First-principles data

When the reaction N2H4* → 2 NH2* on Ru(0001) precovered with 1.9 acac per nm² (1.59 nm² cell, acac: acetylacetonate) is calculated with rev-vdW-DF2, the d(N–N) at the saddle point for the bond being cleaved is 2.08 Å, the modulus of the imaginary harmonic frequency of the transition structure on a rigid slab is 259 cm-1, the net atomic Bader charges summed over the adsorbate in the transition state is -0.07 e and the ZPVE correction to the forward barrier height is -0.14 eV.